DFT results

PBE run on Ge5HfN8 (Pm), C substituting for N (site 1 of 8), 1 in 16 finished: M_tot per cell = 1 μB, largest atomic spin magnetic moment = 0.441 μB
PBEsol run on B-Ta2O5, N dopant on an O site (N_O) (site 1 of 3), 5% N doping finished: M_tot per cell = 1 μB, largest atomic spin magnetic moment = 0.459 μB
PBEsol run on (100)-oriented LaSbTe surface (P4/nmm, No. 129), 4.4 Å slab finished: ionization potential = 4.9 eV
PBEsol run on ordered AgAl0.5Ga0.5Se2 (I-4, No. 82) finished: volume per atom = 24 Å^3/atom